Simulation summary

At the optB86b-vdW level, 6-layer MoS2 with AbA BcB AbA BcB CaC AbA stacking (sites lettered from the bottom, anions in capitals) (remark: not checked against measurements) shows a lattice constant (fixed at the lone layer's) of 3.161 Å, an electrostatic potential step (vacuum above minus below) of -178.0 mV and an out-of-plane 2D polarization (positive upward) of -1.576 pC/m.
According to RPBE//rev-vdW-DF2, the reaction Ni(tmeda)Cl2* → Ni(tmeda)Cl* + Cl* on Al/Ni-terminated NiAl(110) precovered with 5.5 C2H5 per nm² (1.64 nm² cell, tmeda: tetramethylethylenediamine) (remark: the layer has a lower arrangement that the search missed; the saddle has no imaginary mode on a rigid slab; the layer rearranges into a higher form than its reference, and a lower one may exist; the search may have missed a lower arrangement of the layer; may be bound too weakly, as this method favours another spin; the reactant is unbound in this method, so this means little) has an activation barrier from the adsorbed reactant of 0.17 eV.
According to RPBE//rev-vdW-DF2, the reaction CHC(O)CHC(CH)O* + O* → CHC(O)CC(CH)O* + OH* on Ir(100) (remark: not checked against measurements) has a reaction energy (each species adsorbed separately) of -0.82 eV.
According to CCSD(T)//ωB97X-D3(BJ), gaseous GeCl2(NEtMe) (name: dichloro(ethylmethylamido)germanium) (remark: not checked against measurements; the ion is at best metastable) has an adiabatic ionization energy of 7.20 eV.
At the RPBE//rev-vdW-DF2 level, CH3CH2OH* dissociation to CH2CH2OH* and H* on the Mo(110) surface with 2.3 preadsorbed EtCp ligands per nm² (1.75 nm² cell) shows a reverse activation barrier from the separately adsorbed products of 0.46 eV and an energy of the transition state relative to the gas-phase reactant of 1.77 eV.
According to rev-vdW-DF2, the band of the rock of SiH3 bonded to Ge (2 modes per cell) at the reacting site after the step SiH3CH3(g) → SiH3* + CH3* (at neighbouring atoms of two dimers in one row (bare Ge and bare Ge)) on otherwise H-terminated Si(001)-2×1 (2.4 nm² cell) (remark: not checked against measurements; the product may have lower forms) has an infrared intensity (per cell, field normal to the surface) of 0.9 km/mol.
At the binary-encounter-Bethe (BEB) theory on G0W0 levels//ωB97X-D3(BJ) level, gaseous AlMe2(SMe) (name: (methanethiolato)dimethylaluminium) (remark: not checked against measurements) shows an electron energy at the peak of the ionization cross section of 64 eV.
At the DFT-r2SCAN level, Te_As–Si_Al in zinc blende AlAs (F-43m) (charge 0, atom: Si with 3 As at 2.41 Å and 3 Al at 2.93 to 2.94 Å, part of the defect) shows a Bader charge of Si (ground state) of 0.55 e.